{"compound": "gaseous SnCl2(CO)", "system": "name: carbonyldichlorotin", "method": "PBE0-D3(BJ)//ωB97X-D3(BJ)", "remark": "not checked against measurements", "vertical ionization energy [eV]": 9.73, "adiabatic ionization energy [eV]": 9.33, "vertical electron affinity [eV]": 0.80, "adiabatic electron affinity (the anion is in loosely held pieces) [eV]": 1.52, "anion vertical detachment energy (the anion is in loosely held pieces) [eV]": 1.81}
{"compound": "beta-Si3N4", "space_group": "P63/m", "system": "Ge on N's site, charge -1, on the N site with 3 Si at 1.73 to 1.74 Å, atom: Ge with 3 Si at 2.16 to 2.21 Å, part of the defect", "method": "HSE06 ΔSCF on r²SCAN geometries", "remark": "such values missed their lab check", "core-level Ge 2p binding-energy shift (relative to Ge on Si's site at charge 0) [eV]": -4.43}